Simulation summary

titanium diffusing along a symmetric Σ3 (111)[1-10] tilt grain boundary in BCC tungsten was studied in GGA-PBEsol (remark: the same calculation in r2SCAN missed its lab check), where its energy of the substitutional Ti above the most stable state of Ti there equals 0.00 eV, its energy of the pair of substitutional Ti and a vacancy on W sites above the most stable state of Ti there equals 1.32 eV and its energy of the Ti interstitial or interstitialcy above the most stable state of Ti there equals 0.79 eV.

Within r²SCAN, Ti diffusion along the coincident-site Ir(111)/SiO2(0001) heterointerface (O-terminated α-quartz SiO2) (matched at 13:4 surface cells, rotated by 13.9°, SiO2 strained by -0.4% and -0.4%) (remark: this method missed its lab check; an idealized interface) is found to have an energy of the substitutional Ti above the most stable state of Ti there of 0.88 eV, an energy of the pair of substitutional Ti and a vacancy on Ir sites above the most stable state of Ti there of 1.01 eV and an energy of the Ti interstitial or interstitialcy above the most stable state of Ti there of 0.00 eV.